Calculated properties

At the HSE06 level, C13H10I2N2O (C2/c) shows a calculated E_g of 4.18 eV.
According to r2SCAN, Sr4CuGa3 (Pmm2) has a ΔE_f of -0.36 eV per atom.
At the r²SCAN+rVV10 level, Am₂SrSe₄ (No. 122) shows an occupation n_6d per Am atom of 2.0, an occupation n_5f per Am atom of 6.5, an occupied Am 5f band center relative to the Fermi level of -0.74 eV, an occupation n_4p per Se atom of 4.6 and an occupied Se 4p band center relative to the Fermi level of -2.41 eV.
At the r2SCAN level, Zr3SnS (Pnma) shows a CIELAB lightness L* of 77, an a* value of 3, a CIELAB b* of 2 and a colour coordinate C* (CIELAB) of 3.
According to r2SCAN, MoLaB₃ (No. 11) has a C_abs/V of a small sphere in water (400–700 nm) of 14 μm²/μm³ and a C_abs/V of a small sphere in water (700–1350 nm) of 4.9 μm²/μm³.
At the r²SCAN+rVV10 level, RhS₂Br₁₂ (No. 166) shows a R(450 nm) of 34 %, a R(550 nm) of 33 %, a R(633 nm) of 26 % and a R(650 nm) of 25 %.
According to r2SCAN, TiHoGe (No. 129) has a shear elastic modulus of 60.9 GPa, an E of 150 GPa, a Poisson ratio (ν) of 0.24, a ρ of 7.63 g/cm^3, a bulk modulus (K) of 94.8 GPa and an A_U of 0.67.
According to r2SCAN, Ni₁₅TaSb₄ (No. 123) has a volume magnetization μ_0M of 0.11 T and a Fermi-level spin polarization of 6 %.
At the r2SCAN level, AgSbSiO₅ (No. 52) shows a calculated minimum vertical gap between the valence and conduction bands of 2.32 eV and a calculated fundamental gap including spin–orbit effects of 2.26 eV.
According to r2SCAN, IrRh₃V₁₂ (No. 47) has a V 3d contribution to N(E_F) in states per eV per V atom of 0.52, a Rh 4d contribution to N(E_F) in states per eV per Rh atom of 0.24 and an Ir 5d contribution to N(E_F) in states per eV per Ir atom of 0.17.
According to r²SCAN+rVV10, K₄CsCl₅ (No. 71) has an occupation n_5p per Cs atom of 6.0, an occupied Cs 5p band center relative to the valence band maximum of -5.75 eV, an occupation n_3p per K atom of 6.0, an occupied K 3p band center relative to the valence band maximum of -11.07 eV, an occupation n_3p per Cl atom of 5.8 and an occupied Cl 3p band center relative to the valence band maximum of -0.53 eV.
At the r2SCAN level, NbCoCuGa (F-43m) shows an average Nb Bader charge of 1.06 e, an average Co Bader charge of -0.67 e, an average Cu Bader charge of -0.36 e and an average Ga Bader charge of -0.03 e.
At the r2SCAN level, Ga₂RhBa (No. 59) shows an interband ε_2 at 0.5 eV of 49, an interband ε_2 at 0.75 eV of 59, an interband ε_2 at 1 eV of 29, an interband ε_2 at 1.25 eV of 18, an interband ε_2 at 1.5 eV of 12 and an interband ε_2 at 2 eV of 11.
According to r2SCAN, K3Sr2RhO6 (C2/m) has a ΔE_f of -1.84 eV per atom.
At the HSE06 level, VMgCs₂F₆ (No. 225) shows a calculated minimum vertical gap between the valence and conduction bands of 4.91 eV.
According to r2SCAN, the 119Sn Mössbauer parameters of Sn₂Pd₃Sc₂ (No. 160) has an average isomer shift relative to CaSnO₃ or SnO₂ of 1.56 mm/s.